Computed values

| crystal | symmetry | functional | electron λ$_{mfp}$ (300 K, r2SCAN) [nm] |
|---|---|---|---|
| IrRu$_{2}$Sc$_{2}$Dy | P4/mmm | phonons alone in r2SCAN, at 300 K | 20.0 |
| Al$_{8}$Co$_{2}$KSi | Cmmm | phonons alone in r2SCAN, at 300 K | 29.8 |
| SnTi$_{2}$Hf$_{3}$B$_{8}$ | P-6m2 | phonons alone in r2SCAN, at 300 K | 25.9 |
| LuB$_{4}$ | P4/mbm | phonons alone in r2SCAN, at 300 K | 15.3 |
| AuPt$_{2}$CaB | P4/nmm | phonons alone in r2SCAN, at 300 K | 15.1 |
| Ta3Be2GaC | Fd-3m | phonons alone in r2SCAN, at 300 K | 3.1 |
| Al$_{2}$BeTb$_{2}$B$_{7}$ | Amm2 | phonons alone in r2SCAN, at 300 K | 18.1 |
| Os$_{4}$ReZr$_{5}$ | R-3m | phonons alone in r2SCAN, at 300 K | 54.3 |
| Hf$_{2}$O | P-31m | phonons alone in r2SCAN, at 300 K | 9.3 |
| Sc$_{2}$NS | R-3m | phonons alone in r2SCAN, at 300 K | 6.0 |
| Zr$_{3}$B$_{4}$S | R-3m | phonons alone in r2SCAN, at 300 K | 14.7 |
| SrCuZn2 | R-3m | phonons alone in r2SCAN, at 300 K | 6.8 |